Simulation summary

Formula  Case  Functional  Remark  d_min(Ta-Ta) in the cluster [Å]  Distance to the nearest surface N atom [Å]  sum of the Bader charges of the cluster atoms [e]  Cluster net spin magnetic moment from Hirshfeld analysis [Bohr magnetons]  Adhesion energy of the cluster to the support, without cluster relaxation energy (positive = attractive) [eV]
6-atom Ta cluster on clean beta-phase Si3N4(0001)  energetically preferred flat adsorption geometry  r²SCAN+rVV10  the surface is metastable, as it has a lower form; the flat form isn't level  2.53  1.91  4.68  3.7  26.93